Simulation summary

[r²SCAN+rVV10] Hf1 Mo1 Tc1 in Cmcm, #63: formation enthalpy = -0.4 eV/atom
[HSE06] Li1 Sb1 Sr1 in Pnma, #62: lattice thermal conductivity (LTC) along the highest-LTC direction, HSE06-BTE, 300 K = 3.97 W/m-K
[r²SCAN] Sn1 Y1 Zn1 in P6₃/mmc, #194: formation enthalpy = -0.7 eV/atom
[HSE06+D3] CuAu-ordered InAlAs2 in P-4m2: mean atomic volume = 25 Å³/atom
[G₀W₀@r²SCAN, with spin-orbit coupling where it matters, averaged at 300 K, over all directions] Bi1 Sb1 Se3 in Pnma, #62, start: r²SCAN, carriers: holes: average hole effective mass (G0W0) = 1.28 m_e
[r²SCAN] Co1 Sb3 Zr5(0001) in P6₃/mcm, #193: electron work function = 3.3 eV
[r²SCAN] Al4 La1 Mg8 in I4/mmm, #139: bulk modulus = 53 GPa
[r²SCAN] Ca1 O6 Ru2 in P3̄1m, #162: mean atomic volume = 13 Å³/atom